DFT results

r²SCAN run on (101)-oriented orthorhombic AuLaZn3 surface (Cmcm, no. 63), Zn termination above LaAuZn finished: tensile surface stress averaged over directions = 0.3 N/m
r²SCAN run on (100)-oriented orthorhombic AlPt2 surface (Pnma, no. 62), Pt termination above Pt and Al finished: tensile surface stress averaged over directions = 1.7 N/m
r²SCAN run on La21Mn8C12Sb7 (Fm-3m), (110) surface, ending in 2 Sb over 2 La and 4 La finished: tensile surface stress averaged over directions = 0.8 N/m
r²SCAN run on (110)-oriented tetragonal Ge3V5 surface (I4/mcm, no. 140), a half layer of Ge termination above 2 V finished: tensile surface stress averaged over directions = 2.1 N/m
r²SCAN run on (001)-oriented orthorhombic CuNi2Ti surface (Pmmn, no. 59), Ti termination above Cu finished: tensile surface stress averaged over directions = 2.0 N/m
r²SCAN run on (10-11)-oriented rhombohedral Hf6InN surface (R-3, no. 148), a half layer of In termination above Hf finished: tensile surface stress averaged over directions = 1.5 N/m
r²SCAN run on (107)-oriented tetragonal Ca2Cu6P5 surface (I4/mmm, no. 139), Cu termination above CuP finished: tensile surface stress averaged over directions = 1.3 N/m
r²SCAN run on (10-10)-oriented trigonal Si7Zr10 surface (P-31m, no. 162), 2 Si termination above 2 Zr finished: tensile surface stress averaged over directions = 2.8 N/m
r²SCAN run on eta carbide (CFe2), (101) facet, Fe termination above C finished: tensile surface stress averaged over directions = 1.8 N/m
r²SCAN run on (010)-oriented monoclinic CaO6ReSr2 surface (P21/c, no. 14), O termination above O and Sr finished: tensile surface stress averaged over directions = -0.4 N/m
r²SCAN run on (100)-oriented orthorhombic Cu4S3Sr surface (Cmcm, no. 63), Cu4S3Sr termination above Cu4S3Sr finished: tensile surface stress averaged over directions = -0.4 N/m
r²SCAN run on (010)-oriented orthorhombic B3TaV surface (Cmcm, no. 63), V termination above B finished: tensile surface stress averaged over directions = 2.1 N/m